Computed values

We ran r2SCAN shifted to the HSE06 gap on rhombohedral CmZnPO [R-3m, #166] and found that its refractive index perpendicular to the c axis at 589 nm is 3.13 and its refractive index n in the crystallographic c direction at λ = 589 nm is 3.23.
We ran r2SCAN+rVV10 shifted to the HSE06 gap on Na2Al2Sb3 [P21/c] and found that its refractive index n in the crystallographic c direction at λ = 589 nm is 3.56, its index of refraction along a at a wavelength of 589 nm is 3.98 and its refractive index n_b at 589 nm is 4.13.
We ran r2SCAN+rVV10 shifted to the HSE06 gap on triclinic SrAg2NpCl8 [P-1, #2] and found that its real part of the refractive index at 589 nm with the electric field 26° off the b axis is 1.85, its n(589 nm) at 29° from c is 1.92 and its refractive index at 589 nm in a direction 41° from the a axis is 2.02.
We ran r2SCAN shifted to the HSE06 gap on triclinic NaLi2BP2O8 [P-1, #2] and found that its n(589 nm) at 42° from c is 1.56, its real part of the refractive index at 589 nm with the electric field 6° off the b axis is 1.56 and its refractive index at 589 nm in a direction 21° from the a axis is 1.57.
When Ba2PuNbO6 [C2/m] is calculated with r2SCAN shifted to the HSE06 gap, the refractive index n_b at 589 nm is 2.51, the refractive index at 589 nm for light polarized almost perpendicular to the bc plane is 2.52 and the n(589 nm) at 5° from c is 3.03.
We ran r2SCAN+rVV10 shifted to the HSE06 gap on monoclinic C3H3F3LiNO3S [P21/c, #14] and found that its refractive index n_b at 589 nm is 1.46, its refractive index at 589 nm for light polarized almost perpendicular to the bc plane is 1.47 and its n(589 nm) at 4° from c is 1.58.
We ran r2SCAN+rVV10 shifted to the HSE06 gap on Rb3TaTe2Se2 [Fmm2] and found that its index of refraction along a at a wavelength of 589 nm is 2.34, its refractive index n_b at 589 nm is 2.52 and its refractive index n in the crystallographic c direction at λ = 589 nm is 2.38.
We ran r2SCAN+rVV10 shifted to the HSE06 gap on monoclinic Sr6As2PCl3 [C2/m, #12] and found that its refractive index at 589 nm normal to the ab plane is 2.55, its refractive index n_b at 589 nm is 2.76 and its index of refraction along a at a wavelength of 589 nm is 2.76.
When triclinic Mn3Sb4(N2H4)2(OH)2S8 [P-1, #2] is calculated with r2SCAN+rVV10 shifted to the HSE06 gap, the refractive index at 589 nm in a direction 20° from the a axis is 2.47, the index of refraction at 589 nm for light polarized almost perpendicular to the ac-plane is 2.79 and the n(589 nm) at 20° from c is 2.81.
We ran r2SCAN+rVV10 shifted to the HSE06 gap on monoclinic BaSn5Te6 [C2/m, #12] and found that its n(589 nm) at 29° from c is 4.14, its refractive index at 589 nm in a direction 49° from the a axis is 5.62 and its refractive index n_b at 589 nm is 5.62.
We ran r2SCAN shifted to the HSE06 gap on Ba2HgO3 [R-3m] and found that its refractive index perpendicular to the c axis at 589 nm is 1.90 and its refractive index n in the crystallographic c direction at λ = 589 nm is 2.14.
We ran r2SCAN+rVV10 shifted to the HSE06 gap on orthorhombic InGaS3 [Cmc21, #36] and found that its index of refraction along a at a wavelength of 589 nm is 2.62, its refractive index n_b at 589 nm is 2.55 and its refractive index n in the crystallographic c direction at λ = 589 nm is 2.65.
We ran r2SCAN shifted to the HSE06 gap on KCoRhSe3 [P21/m] and found that its n(589 nm) at 20° from c is 2.91, its refractive index at 589 nm in a direction 34° from the a axis is 3.16 and its real part of the refractive index at 589 nm with the electric field 28° off the b axis is 3.87.
When triclinic C19H16ClNO2 [P-1, #2] is calculated with r2SCAN+rVV10 shifted to the HSE06 gap, the refractive index at 589 nm for light polarized almost perpendicular to the bc plane is 1.64, the real part of the refractive index at 589 nm with the electric field 9° off the b axis is 1.95 and the n(589 nm) at 27° from c is 2.05.
We ran r2SCAN+rVV10 shifted to the HSE06 gap on orthorhombic BaSbO2I [Cmcm, #63] and found that its index of refraction along a at a wavelength of 589 nm is 2.16, its refractive index n_b at 589 nm is 2.11 and its refractive index n in the crystallographic c direction at λ = 589 nm is 2.21.
When monoclinic AgVP2O7 [P21/c, #14] is calculated with r2SCAN+U shifted to the HSE06 gap, the refractive index at 589 nm in a direction 24° from the a axis is 1.77, the refractive index n_b at 589 nm is 1.80 and the n(589 nm) at 46° from c is 1.81.
We ran r2SCAN+rVV10 shifted to the HSE06 gap on tetragonal Al2BiP [I-42d, #122] and found that its refractive index perpendicular to the c axis at 589 nm is 3.79 and its refractive index n in the crystallographic c direction at λ = 589 nm is 3.81.
We ran r2SCAN+rVV10 shifted to the HSE06 gap on triclinic Na4Ge2Te5 [P-1, #2] and found that its n(589 nm) at 35° from c is 3.01, its refractive index at 589 nm in a direction 40° from the a axis is 3.32 and its real part of the refractive index at 589 nm with the electric field 55° off the b axis is 3.58.
We ran r2SCAN+U shifted to the HSE06 gap on FePa(PO4)2 [P-1] and found that its real part of the refractive index at 589 nm with the electric field 58° off the b axis is 1.75, its refractive index at 589 nm in a direction 29° from the a axis is 1.76 and its refractive index at 589 nm nearly normal to the ab plane is 1.81.
When CdSnP2 (I-42d) is measured, the refractive index is 3.1 (chalcopyrite, at 1600 nm, in the basal plane) and the refractive index is 3.1 (chalcopyrite, at 1600 nm). When CdSnP2 chalcopyrite is calculated with r2SCAN+rVV10 shifted to the HSE06 gap, the refractive index perpendicular to the c axis at 589 nm is 3.69 and the refractive index n in the crystallographic c direction at λ = 589 nm is 3.72.
When tetragonal Cs7O2Br3 [I4/mmm, #139] is calculated with r2SCAN+rVV10 shifted to the HSE06 gap, the refractive index perpendicular to the c axis at 589 nm is 1.72 and the refractive index n in the crystallographic c direction at λ = 589 nm is 1.80.
We ran r2SCAN+U shifted to the HSE06 gap on trigonal BiMnInO6 [P-31c, #163] and found that its refractive index perpendicular to the c axis at 589 nm is 2.55 and its refractive index n in the crystallographic c direction at λ = 589 nm is 2.34.
We ran r2SCAN shifted to the HSE06 gap on NaLa5S8 [I-4] and found that its refractive index perpendicular to the c axis at 589 nm is 2.73 and its refractive index n in the crystallographic c direction at λ = 589 nm is 2.76.
When Li2SrPaCl8 [Cmmm] is calculated with r2SCAN+rVV10 shifted to the HSE06 gap, the index of refraction along a at a wavelength of 589 nm is 1.66, the refractive index n_b at 589 nm is 1.71 and the refractive index n in the crystallographic c direction at λ = 589 nm is 1.69.
We ran r2SCAN+rVV10 shifted to the HSE06 gap on rhombohedral RbNaHg2Br6 [R-3, #148] and found that its refractive index perpendicular to the c axis at 589 nm is 1.94 and its refractive index n in the crystallographic c direction at λ = 589 nm is 1.90.
We ran r2SCAN+rVV10 shifted to the HSE06 gap on monoclinic Ag2IF·H2O [P21, #4] and found that its refractive index at 589 nm normal to the ab plane is 2.01, its index of refraction along a at a wavelength of 589 nm is 2.34 and its refractive index n_b at 589 nm is 2.39.
In experiments on KHCO3 (P21/c), the refractive index is 1.482 (monoclinic, at 589 nm). When KHCO3 [P21/c] is calculated with r2SCAN+rVV10 shifted to the HSE06 gap, the refractive index at 589 nm in a direction 32° from the a axis is 1.41, the refractive index n_b at 589 nm is 1.55 and the n(589 nm) at 17° from c is 1.63.
When tetragonal RbNa2CuS2 [I4/mmm, #139] is calculated with r2SCAN+rVV10 shifted to the HSE06 gap, the refractive index perpendicular to the c axis at 589 nm is 1.87 and the refractive index n in the crystallographic c direction at λ = 589 nm is 2.04.
When tetragonal CrMoO4F [P4/nmm, #129] is calculated with r2SCAN+U shifted to the HSE06 gap, the refractive index perpendicular to the c axis at 589 nm is 2.18 and the refractive index n in the crystallographic c direction at λ = 589 nm is 1.95.
When C13H16BF2NO3 [P1] is calculated with r2SCAN+rVV10 shifted to the HSE06 gap, the refractive index at 589 nm in a direction 19° from the a axis is 1.55, the real part of the refractive index at 589 nm with the electric field 52° off the b axis is 1.86 and the n(589 nm) at 40° from c is 2.01.
When Tl2PbThS4 [P2/m] is calculated with r2SCAN shifted to the HSE06 gap with spin–orbit coupling, the n(589 nm) at 35° from c is 3.23, the refractive index at 589 nm in a direction 53° from the a axis is 3.41 and the refractive index n_b at 589 nm is 3.48.
When Fe3OF5 [Pm] is calculated with r2SCAN+U shifted to the HSE06 gap, the refractive index at 589 nm normal to the ab plane is 1.74, the index of refraction along a at a wavelength of 589 nm is 1.75 and the refractive index n_b at 589 nm is 1.98.